Simulation summary

Compound & Symmetry & System & Theory & Remark & Marcus electron-capture barrier, q = +2 [eV] \\
\hline
monoclinic ZrO2 & P21/c & Os on Zr's site, net spin 2 μB at charge +2 and 3 μB at charge +1 & DD-r2SCAN & a lower electronic state was found; the carrier changes its orbital on the way; such barriers missed their lab check, and real ones can be far lower & 1.38 \\